DFT results

Calculations on barium silver indium selenide (BaAg2InSe4) [I-42m] with DFT-PBEsol (remark: without LO-TO splitting) yield a maximum zone-center phonon frequency (no LO-TO splitting) of 203 cm^-1.
Calculations on cobalt aluminum boride (Co3Al2B2) [Cmmm] with DFT (r2SCAN) (remark: without LO-TO splitting) yield a maximum zone-center phonon frequency (no LO-TO splitting) of 886 cm^-1.